DFT results

Task: estimate the r2SCAN+U result for La2Ni2O5 (space group C2/c).
Answer: stabilisation energy of spiral magnetic order with respect to the lowest-energy collinear order 0.0 meV per magnetic atom, fraction of the spin-twist energy cost canceled by competing exchange interactions 0.00 %, departure from collinearity between the closest mutually rotated neighbouring moments in the spiral 0.00 degrees and spin-spiral twist rate q 0 ° per nm